Simulation summary

C2 Hf2 N3 Ti3 [Imm2]; DFT-r2SCAN; a 3.120 Å; lattice parameter b 4.415 Å; c 15.55 Å; density ρ 8.786 g/cm^3; mean nearest-neighbor separation 2.168 Å
Au7Ag [Pmmm], -0.75% uniaxial strain along [001]; DFT-r2SCAN; cell volume per atom 17 Å3/atom
Mg3 O7 Zn4 [R3m], R3m chemical order, 14% hetero-pairs; DFT-PBEsol; density ρ 4.458 g/cm^3; mean nearest-neighbor separation 1.973 Å; a 3.230 Å; c 55.22 Å
Ag5 Au3 [Pm]; DFT-PBE; cell volume per atom 18 Å3/atom
hexagonal BaVS3 [P63/mmc]; DFT-PBE; magnetic moment 0.2 μB/atom
Ag2 Ge1 Mg1 S4 [I-4]; PBE0@PBE; calculated minimum vertical band gap 3.005 eV
Ca1 Mo1 O6 Sr2 [I4/m]; DFT-PBEsol; static εr 37
Ge1 Mg2 N4 Si1 [Pc], at p = 2.5 GPa; DFT-PBE; calculated band-gap energy 3.6 eV
Br1 I2 Pb1 Rb1 [P4/mmm], at p = 2 GPa; PET-OMAD-S (machine-learned potential); cell volume per atom 42 Å3/atom
tetragonal PbTiO3 [P4mm]; DFT-HSE06; calculated minimum vertical band gap 3.522 eV
Co1 Ge1 Ni1 Si1 [Pmc21]; DFT-PBEsol; a 3.227 Å; lattice parameter b 5.810 Å; c 5.219 Å; density ρ 7.412 g/cm^3; mean nearest-neighbor separation 2.281 Å; distance from cobalt to the closest atom in its first coordination shell 2.291 Å
Al1 In1 N10 Sc8 [R-3m]; DFT-PBE; calculated band-gap energy 0.3 eV
Ag1 Ta1 W3 [Cm], +2% axial strain along [001] at fixed cross-section; r2SCAN+rVV10; calculated band-gap energy 0.0 eV
Ga4 S1 Se1 Te2 [P3m1]; MACE-MPA-0+D3(BJ) (machine-learned potential); softest optical mode frequency at q = 0 (negative if unstable) 21.05 1/cm
Al2 Ga2 P1 Sb3 [P-4m2]; DFT-PBEsol; effective mass of electrons 0.17 m_e
Ge1 N4 Si2 [P21/m], -2% biaxial strain parallel to (001); GFN1-xTB (tight binding); cell volume per atom 12 Å3/atom